DFT results

Formula & Space group & System & Theory & Remark & Magnetic moment per atom [μB per atom] & measured \\
\hline
Nb & - & (001) film, about 14 Å thick, with Ti for the outermost Nb & HSE12 & - & 0.73 & - \\
triiron silicide & P63/mmc & - & r²SCAN+SOC & - & 1.66 & Fe3Si (D0_3, Fm-3m): saturation moment per atom = 1.15 μB (polycrystal, 300 K, MPMS magnetometry) \\
PbMnBr4 & P2/m & sheet, 2L & LDA & - & 0.83 & - \\
CrB-type NdPt & - & - & r²SCAN & - & 1.72 & - \\
(1 1 0)-oriented RuFeIr4 surface & Pmmm & film 6.5 angstroms in thickness & HSE & - & 0.61 & - \\
(0 1 0)-oriented TaNbMnB4 surface & Imm2 & film 8.0 angstroms in thickness & HSE & - & 0.41 & - \\
(10-10)-oriented CsVI3 surface & P63/mmc & film 13.8 angstroms in thickness & r²SCAN & not the ground state & 0.60 & - \\
(1 1 0)-oriented L21 MnRh2Al surface & - & film 8.4 angstroms in thickness & r²SCAN+rVV10 & - & 1.20 & - \\
(1 1 0)-oriented TiCrIrZn surface & F-43m & film 10.7 angstroms in thickness & TM & - & 0.67 & - \\
RuCoNiAl & - & (100) film, thickness ≈ 7 Å & vdW-DF-C09 & - & 0.56 & - \\
(10-10)-oriented TaCrAlC surface & P63mc & film 12.9 angstroms in thickness & r²SCAN & - & 0.50 & - \\
(1 1 0)-oriented CoAg3Zn4 surface & P4/mmm & film 8.0 angstroms in thickness & HSE & - & 0.22 & - \\
Ce3Pt4Ge2Si2 & Immm & - & GGA-PBEsol & - & 0.05 & - \\
(0 1 0)-oriented Mn2ZrWO8 surface & Cmmm & film 10.5 angstroms in thickness & HISS & not the ground state & 0.67 & - \\
Sc4TiMnNi6 & P-3m1 & - & LDA & - & 0.22 & - \\
SrCaRu2Pb4O12 & P-1 & - & GGA-PBEsol & - & 0.16 & - \\
plutonium trichloride & P63/m & - & LDA+U & - & 1.25 & - \\
(1 1 0)-oriented Ta2MoMn surface & P4/mmm & film 4.4 angstroms in thickness & PBEsol+SOC & - & 0.56 & - \\
Fe4Pt2Pd2Ni & - & (100) film, slab thickness of about 11 Å, indexed in the ordered cell, Pd atoms nearest the surface replaced with Ag & r²SCAN & - & 1.60 & - \\
(1 0 0)-oriented Cr3Al4 surface & I4/mmm & film 6.0 angstroms in thickness & r²SCAN & doubtful: the cells may be in different spin or electronic states, so their differences needn't come from the stated change & 0.48 & - \\
VFe2Pt2 & - & (001) film, about 8 Å thick ({110} on the underlying tetragonal axes) & GGA-PBEsol & doubtful & 0.87 & - \\
Gd2AgZn & P4/mmm & - & r²SCAN+SOC & - & 3.74 & - \\
B1 plutonium monoselenide & - & - & r²SCAN & - & 2.89 & - \\
TiMnSe4 & C2/m & - & r²SCAN+rVV10 & - & 0.51 & - \\